DFT results

Zr2TiPtSi4 (Pm), Nb_Zr (15-fold site), 12.5% Nb by PBEsol => near-Fermi-level density of states (DOS, window half-width ≈ 0.4 eV) 0.530 states/eV per atom